Calculated properties

CdAlBO4 (I-4) by HSE06 → computed energy gap 4.85 eV
Ca2Pd(PO4)2 (#12) by r2SCAN → V_zz(Ca) -3.14 ×10²¹ V/m², η_Q(Ca) 0.76, magnitude of C_Q(Ca) 3.10 MHz, max. NQR freq. (Ca) 0.624 MHz, V_zz(P) -2.87 ×10²¹ V/m², η_Q(P) 0.75
GdBiO4 (#15) by r2SCAN → V_zz(Gd) -9.19 ×10²¹ V/m², η_Q(Gd) 0.18, magnitude of C_Q(Gd) 282 MHz, max. NQR freq. (Gd) 142 MHz, V_zz(Bi) -18.9 ×10²¹ V/m², η_Q(Bi) 0.13
Hf7TiO16 (#1) by r2SCAN + SOC → valence-band spin-splitting energy 3 meV, valence-band spin-splitting coefficient α 0.06 eV Å, SOC-induced conduction-band spin splitting 7 meV
Hf5NiSb3 (#193) by r2SCAN → unscreened plasma frequency 3.18 eV, r.m.s. Fermi speed 3.54 ×10⁵ m/s, bulk resistivity × electron mean free path 19.1 ×10⁻¹⁶ Ω m², minimum plasma frequency 2.33 eV, plasma frequency along the direction where it is highest 4.41 eV, best-axis ρλ 10.8 ×10⁻¹⁶ Ω m²
LaMgAgIn (#216) by r2SCAN → ⟨V_Bader⟩(La) 23.6 Å³, ⟨V_Bader⟩(Mg) 8.6 Å³, ⟨V_Bader⟩(Ag) 30.8 Å³, ⟨V_Bader⟩(In) 36.9 Å³
C10H9I3N2 (P-1) by HSE06 → computed energy gap 2.15 eV
NiAgAl2 (#123) by r2SCAN → reflectance (λ = 450 nm) 59 %, reflectance (λ = 550 nm) 53 %, reflectance (λ = 633 nm) 55 %, reflectance (λ = 650 nm) 55 %
Mg3PtGa3Si2 (P-62m) by r2SCAN → cell volume per atom 17.1 Å3/atom
Mg7Ag2Ga (P3m1) by r2SCAN → hyperbolic bandwidth 0.00 eV, average interband ε₂ between 800 and 2500 nm 36
dolomite-type SrSn(BO3)2 (R-3) by r2SCAN → elastic shear modulus 52.7 GPa, Young's modulus E 138 GPa, Poisson ratio 0.31, crystallographic density D_x 4.51 g cm⁻³, K 110 GPa, universal anisotropy 1.7
Hf2Pd2Al (#127) by r2SCAN → shortest Hf–Pd distance 2.66 Å, shortest Pd–Al distance 2.87 Å